Computed values

The (112) surface plane of Au1 Mg2 (I4/mcm) was studied in DFT-r2SCAN, where its surface energy per unit area equals 0.98 J/m^2.
Within DFT-r2SCAN, the (113) surface plane of Cu1 In2 Pd5 (P4/mmm) is found to have a surface energy per unit area of 1.42 J/m^2.
Within r²SCAN+rVV10, the (101) surface plane of Bi1 O1 S1 (I4/mmm) is found to have a surface energy per unit area of 0.61 J/m^2.
The (001) surface plane of Ag1 S1 Sc3 (Pnma) was studied in DFT-r2SCAN, where its surface energy per unit area equals 1.28 J/m^2.
Within DFT-r2SCAN, the (001) surface of Mg5Ag (Amm2) is found to have a surface energy per unit area of 0.72 J/m^2.
The (112) surface plane of Ga1 Pd8 Sn2 (P4/mmm) was studied in DFT-r2SCAN, where its surface energy per unit area equals 1.34 J/m^2.
The (102) surface plane of Cd2 Cu1 Ga1 Te4 (I-4) was studied in r²SCAN+rVV10, where its surface energy per unit area equals 0.43 J/m^2.
Within DFT-r2SCAN, the (001) surface plane of N7 Na1 P4 (C2/c) is found to have a surface energy per unit area of 1.42 J/m^2.
Within DFT-r2SCAN, the (211) surface plane of Ag2 Cu1 Sb1 Te4 (I-42m) is found to have a surface energy per unit area of 0.24 J/m^2.
Within r²SCAN+U, the (11-20) surface of Mn3WO6 (R-3) is found to have a surface energy per unit area of 0.90 J/m^2.
Within DFT-r2SCAN, the (103) surface plane of B4 Gd1 Rh4 (P4_2/nmc) is found to have a surface energy per unit area of 1.81 J/m^2.
Within DFT-r2SCAN, the (100) surface of zinc-blende CdS (F-43m) is found to have a surface energy per unit area of 0.62 J/m^2.
The (211) surface plane of Cu2 Mn1 S4 Si1 (I-4) was studied in DFT-r2SCAN (remark: may be polar), where its surface energy per unit area equals 0.64 J/m^2.
Within DFT-r2SCAN, the (10-11) surface plane of O1 Sc6 Zr2 (P-3m1) is found to have a surface energy per unit area of 1.44 J/m^2.
Within DFT-r2SCAN, the (001) surface plane of O8 Sc2 V3 (C2) is found to have a surface energy per unit area of 1.04 J/m^2.
The (210) surface plane of Ca1 Cd1 Pt1 (Pnma) was studied in DFT-r2SCAN, where its surface energy per unit area equals 0.83 J/m^2.